Computed values

DFT-r2SCAN run on NbRuCu in I4mm finished: elastic constant C13 = 153.5 GPa, elastic constant C33 = 353.4 GPa, elastic constant C44 = 77.41 GPa, Poisson's ratio from the Hill-averaged bulk and shear moduli = 0.359
DFT-PBEsol run on Bi2CuAgO4 in P-6m2 finished: elastic constant C13 = 93.51 GPa, elastic constant C33 = 201.1 GPa, elastic constant C44 = 7.25 GPa, Poisson's ratio from the Hill-averaged bulk and shear moduli = 0.417
DFT-PBEsol run on CuMn7O8 in No. 123, lattice fixed to that of Mg7CuO8 finished: elastic constant C13 = 127.4 GPa, elastic constant C33 = 219.3 GPa, elastic constant C44 = 45.02 GPa, max. atomic spin moment m_s = 3.737 μ_B, Poisson's ratio from the Hill-averaged bulk and shear moduli = 0.369, v_L (polycrystal) = 5.840 km/s
DFT-r2SCAN run on ZrMn6GaSn5 in P-6m2, on the lattice of ZrMn6GaPb5 finished: elastic constant C13 = 19.52 GPa, elastic constant C33 = 114.3 GPa, elastic constant C44 = 35.07 GPa, max. atomic spin moment m_s = 4.019 μ_B, Poisson's ratio from the Hill-averaged bulk and shear moduli = 0.184, v_L (polycrystal) = 3.849 km/s
DFT-r2SCAN run on Na2Nb2Se3S in P3m1 finished: elastic constant C13 = 35.08 GPa, elastic constant C33 = 127.6 GPa, elastic constant C44 = 41.47 GPa, Poisson's ratio from the Hill-averaged bulk and shear moduli = 0.232, v_L (polycrystal) = 5.079 km/s, transverse sound velocity v_t of the polycrystalline aggregate = 3.001 km/s
DFT-PBEsol run on AuCu2Ag in I-4m2 finished: elastic constant C13 = 134.2 GPa, elastic constant C33 = 198.7 GPa, elastic constant C44 = 49.19 GPa, Poisson's ratio from the Hill-averaged bulk and shear moduli = 0.420
DFT-PBEsol run on Zn4MgSTe4 in No. 119 finished: elastic constant C13 = 41.99 GPa, elastic constant C33 = 69.88 GPa, elastic constant C44 = 27.28 GPa, Poisson's ratio from the Hill-averaged bulk and shear moduli = 0.318, v_L (polycrystal) = 3.969 km/s, transverse sound velocity v_t of the polycrystalline aggregate = 2.052 km/s
DFT-PBEsol run on ZnNi2Hf in No. 123 finished: elastic constant C13 = 134.4 GPa, elastic constant C33 = 243.4 GPa, elastic constant C44 = 57.36 GPa, Poisson's ratio from the Hill-averaged bulk and shear moduli = 0.350, v_L (polycrystal) = 4.593 km/s, transverse sound velocity v_t of the polycrystalline aggregate = 2.207 km/s
DFT-PBEsol run on Cu3V in No. 194, lattice fixed to that of VPd3 finished: elastic constant C13 = 22.79 GPa, elastic constant C33 = 123.6 GPa, elastic constant C44 = 29.87 GPa, max. atomic spin moment m_s = 1.926 μ_B, Poisson's ratio from the Hill-averaged bulk and shear moduli = 0.274, v_L (polycrystal) = 3.883 km/s
DFT-PBEsol run on Mn8CrVHf6 in No. 139 (remark: doubtful) finished: elastic constant C13 = 104.0 GPa, elastic constant C33 = 329.3 GPa, elastic constant C44 = 47.45 GPa, max. atomic spin moment m_s = 0.965 μ_B, Poisson's ratio from the Hill-averaged bulk and shear moduli = 0.324, v_L (polycrystal) = 4.708 km/s
DFT-HSE06 run on NiPd2Ta in No. 139 finished: elastic constant C13 = 176.0 GPa, elastic constant C33 = 355.6 GPa, elastic constant C44 = 118.5 GPa, Poisson's ratio from the Hill-averaged bulk and shear moduli = 0.313, v_L (polycrystal) = 5.262 km/s, transverse sound velocity v_t of the polycrystalline aggregate = 2.744 km/s
DFT-r2SCAN run on GaIr2W in No. 123 finished: elastic constant C13 = 214.3 GPa, elastic constant C33 = 374.0 GPa, elastic constant C44 = 140.1 GPa, Poisson's ratio from the Hill-averaged bulk and shear moduli = 0.296, v_L (polycrystal) = 5.083 km/s, transverse sound velocity v_t of the polycrystalline aggregate = 2.738 km/s
DFT-r2SCAN run on Pt2PdNi3 in P3m1 finished: elastic constant C13 = 130.7 GPa, elastic constant C33 = 344.4 GPa, elastic constant C44 = 72.16 GPa, max. atomic spin moment m_s = 1.099 μ_B, Poisson's ratio from the Hill-averaged bulk and shear moduli = 0.318, v_L (polycrystal) = 4.840 km/s
DFT-PBEsol run on Cs2InH4F in P4/mmm finished: elastic constant C13 = 10.64 GPa, elastic constant C33 = 69.93 GPa, elastic constant C44 = 9.39 GPa, median optical excitation energy = 7.129 eV, Poisson's ratio from the Hill-averaged bulk and shear moduli = 0.259, v_L (polycrystal) = 2.852 km/s
DFT-PBEsol run on Tl2TeO4 in No. 139 finished: elastic constant C13 = 38.07 GPa, elastic constant C33 = 50.09 GPa, elastic constant C44 = 2.68 GPa, Poisson's ratio from the Hill-averaged bulk and shear moduli = 0.348
optB88-vdW run on GaSiP in R3m finished: elastic constant C13 = 28.91 GPa, elastic constant C33 = 182.6 GPa, elastic constant C44 = 46.07 GPa, Poisson's ratio from the Hill-averaged bulk and shear moduli = 0.214, empirical Vickers hardness estimate = 8.267 GPa, v_L (polycrystal) = 6.637 km/s